Task: estimate the r²SCAN+SOC result for a neutral Te antisite on the As site (site 2 of 2) in BiLa6As3Te2 [P-1] (36-atom host supercell).
Answer: D(E) averaged from about 0.4 eV below to about 0.4 eV above EF 0.402 states/eV per atom